1. CsScSn (space group P6₃/mmc): r²SCAN E_form -0.06 eV atom⁻¹